CuZn2AlSe4 (Pmn21) by HSE06 -> calculated direct gap E_g^dir 2.34 eV
Na4BaAs2 (R-3m, #166) by r2SCAN+rVV10 -> formation energy -0.76 eV/atom
FePd4Pt5 (Cmmm, #65) by r²SCAN -> volumetric mass density 16.24 g/cc, energy relative to competing phases 2 meV per atom, energy of cohesion 5.10 eV/atom, total density of states (TDOS) at E_F 0.97 per eV per atom
Ba3RuO6 (P21/c, #14) by r²SCAN -> largest hopping integral in the frontier d bands 0.068 eV, on-site energy spread within the frontier d manifold 0.08 eV, bandwidth W of the frontier d states 0.78 eV, effective lattice dimensionality set by the strong intersite hopping amplitudes 3
TiCrC2 (P63/mmc, #194) by PBEsol -> formation energy -0.51 eV/atom
BaNi4O8 (R-3m) by HSE06 -> largest atom-resolved magnetic moment 1.70 μB, saturation magnetization 0.00 T, energy by which FM order is favored over the best competing order -3 meV per magnetic atom
MgGaO(PO4) (C2/c, #15) by r²SCAN -> formation energy -2.53 eV/atom
Na8As2Te (R-3m) by r²SCAN -> magnetic moment per atom 0.00 Bohr magnetons per atom
Mn3Pt (P63/mmc, #194), (20-21)-oriented surface by r²SCAN -> surface energy 1.76 J/m^2
BaSr2O3 (Fddd, #70) by r²SCAN -> volume 18.5 Å^3/atom
Li2GeO3 (Cmc21) by r²SCAN -> magnetic moment per atom 0.00 Bohr magnetons per atom
LaSbS3 (Pna21, #33) by r²SCAN -> magnetic moment per atom 0.00 Bohr magnetons per atom
Ge(SeO3)2 (P21/c, #14), (010)-oriented surface by r²SCAN -> surface energy 0.69 J/m^2
YCo3B2 (P6/mmm, #191), non-spin-polarized by r²SCAN -> volumetric mass density 7.45 g/cc, energy of cohesion 5.50 eV/atom, total density of states (TDOS) at E_F 0.55 per eV per atom
Cu2InGaTe4 (I-4, #82), (101)-oriented surface by r2SCAN+rVV10 -> surface energy 0.53 J/m^2
CdSnGeAsP (P1, #1) by r²SCAN -> calculated band gap 0.00 eV